Calculated properties

r2SCAN predicts that orthorhombic ytterbium dichloride in Pnnm, no. 58 has a calculated direct gap Eg^dir of 1.13 eV.
HSE06 predicts that monoclinic K3SbSe3S in Cc, no. 9 has a calculated direct gap Eg^dir of 2.53 eV.